Calculated properties

When Hf₃PtSe₈ in P3̄m1 ((0001) in-plane biaxial strain of -1.5%) is calculated with r2SCAN+D3(BJ), the strain energy per atom is 5.703 meV/atom and the mean in-plane stress (negative in compression) is -2.503 GPa.
When beta-MgMoO4 in C2/m (+3% uniaxial strain along [100]) is calculated with DFT-PBEsol, the strain energy per atom is 3.597 meV/atom and the stress along the uniaxial loading direction (positive for tension) is 3.042 GPa.